Within HISS, VCo2Si3 (11-20) in R3m (7.5-Å-thick slab) is found to have a calculated E_gap of 0.0 eV.

Within HSE06, the (11-20) surface of MgHg2ZnS4 in R3m (4.0 Å film) is found to have an ionisation energy of 6.5 eV.

Within HSE06, P substituting for O in alpha-TeO2 in P41212 (3.12% P) is found to have a calculated E_LUMO − E_HOMO of 1.561 eV, a net spin magnetization integrated over the cell of 1 μB and a largest atomic spin magnetic moment of 0.499 μB.

RuCo2Ni2 in C2/m was studied in HSE06 (remark: doubtful: it includes the strain energy of another functional's geometry), where its heat of formation equals 0.0 eV per atom.

PtNi2Cu5 (100) in I4/mmm (3.6-Å-thick slab) was studied in HISS, where its calculated E_gap equals 0.0 eV.

YNi2Zn4 (001) in P4_2/mnm (8.0-Å-thick slab) was studied in PBEsol, where its γ_surf equals 1.6 J m⁻².

TaWS4 in Pmma was studied in r2SCAN+D3(BJ), where its heat of formation equals -1.1 eV per atom.

Within r²SCAN, Ti3RuPd4 (110) in P4/mmm (11.2-Å-thick slab) is found to have a γ_surf of 1.9 J m⁻².